Calculations on BN (boron nitride) (Fmm2) (+5.4% shear strain between [001] and [010]) with LDA yield a lowest zone-center optical phonon frequency (negative if imaginary) of 729.9 1/cm.
With r2SCAN, we obtain for beta-tellurium trioxide (+2% uniaxial strain along [0001]) a static dielectric constant of 12.9.
Calculations on LaPtSb (F-43m) with TASK yield a calculated energy gap of 0.33 eV.
Calculations on PrInSe₂ (Amm2) with MVS yield a DOS near EF (about ±0.2 eV) of 0.727 states/eV per atom, an average vF of 1.048 10⁵ m/s, a spin polarization P close to the Fermi level of 82.88 % and a largest single-site spin moment (m_max) of 2.012 Bohr magnetons.
With HSE06, we obtain for BaCo₂Si₂ (I4/mmm) a V/N of 18.4 Å³ per atom.
With r²SCAN+SOC, we obtain for TiCu₂ (Cmcm) a DOS near EF (about ±0.4 eV) of 0.544 states/eV per atom.
With HSE06, we obtain for RbZnP (P6₃/mmc) a calculated energy gap of 1.45 eV.
With HISS, we obtain for Cs2SI4 (I4/mmm) a C33 of 13.15 GPa, a C44 of 4.92 GPa, a Poisson's ratio νH in the Hill approximation of 0.261, a speed of sound (longitudinal, polycrystalline) of 1.821 km s⁻¹, a polycrystalline transverse sound velocity of 1.036 km s⁻¹ and a Debye temperature derived from elastic moduli of 91.91 K.
Calculations on Ru₄NiRh₃P₄ (P-43m) with r2SCAN (remark: doubtful) yield a DOS near EF (about ±0.4 eV) of 0.688 states/eV per atom.
Calculations on CdZn2S3 (P3m1) (at 1.5 GPa) with Stillinger-Weber (force field) (remark: without LO-TO splitting) yield a top zone-centre optical mode of 465 1/cm.
With vdW-DF3-opt2, we obtain for PtSSe (P-3m1) a DOS near EF (about ±0.2 eV) of 0.141 states/eV per atom.
Calculations on SrMgO2 (P3121) with HSE06 yield a ΔHf of -2.67 eV per atom.
With PBEsol, we obtain for CsRbCdSnCl₆ (R3) a V/N of 30.2 Å³ per atom.
Calculations on m-hafnium oxide (at 2 GPa) with PET-OMAD-S (machine-learned potential) (remark: without LO-TO splitting) yield a top zone-centre optical mode of 751 1/cm. As measured, HfO2 (monoclinic, P21/c) at ambient pressure has a highest zone-centre phonon of 774 cm⁻¹ (highest Raman-active mode, Raman spectroscopy).
Calculations on Mo4Ni3 (P6/mmm) with EAM (force field) yield a V/N of 14.2 Å³ per atom.
Calculations on Cu₃Zn (P-6m2) with rMS-RPBEl yield a V/N of 12.0 Å³ per atom.
Calculations on Sr2Cu2GeSi (P4mm) with PBEsol yield a V/N of 21.4 Å³ per atom.
Calculations on CsNO₃ (cesium nitrate) (R32) with r2SCAN yield an electron effective mass of 1.73 m₀.
With r2SCAN, we obtain for CaCdV₂O₇ (C2) a Hill shear modulus of 30.47 GPa, a VRH Young's modulus of 81.88 GPa, a highest Gamma-point phonon wavenumber of the calculated cell of 933.3 1/cm, an energy relative to the composition-weighted average of Cd₂V₂O₇ and Ca₂V₂O₇ in their C2/m forms of 1.980 meV/atom, a Poisson's ratio νH in the Hill approximation of 0.344 and a speed of sound (longitudinal, polycrystalline) of 5.791 km s⁻¹.
With PBEsol, we obtain for Ca₂PtAu (Amm2) an electron-phonon coupling constant λ of 0.148 and a mean free path of electrons at room temperature of 23.45 nm.
With r2SCAN, we obtain for Cs₂NaInI₄ (P2/m) (+3% biaxial strain in the (001) plane, other dimensions held) (remark: without LO-TO splitting) a top zone-centre optical mode of 95 1/cm.
With TM, we obtain for BeCd6SeTe6 (R3m) (remark: doubtful: it includes the strain energy of another functional's geometry) a ΔHf of -0.28 eV per atom.
Calculations on Cd₄BeSe₂Te₃ (Imm2) with BEEF-vdW yield a ΔHf of -0.46 eV per atom.
Calculations on TaWSe₂Te₂ (P3m1) with r²SCAN+rVV10 yield a length of lattice vector a of 3.491 Å, a cell parameter along the c axis of 13.62 Å, a ρ_calc of 8.985 g/cc and a ⟨dNN⟩ of 2.631 Å.